DFT results

According to PET-MAD-S 1.6+D3(BJ) (machine-learned potential), In4Se3S (R3m) (at 2 GPa) (remark: without LO-TO splitting) has an ω_max(Γ) of 287 cm⁻¹.
According to MACE-MPA-0 (machine-learned potential), La2NiPtSi2 (Pc) has a transverse elastic wave velocity in the polycrystal of 1.983 km/s and a Debye temperature from elastic constants of 238.0 K.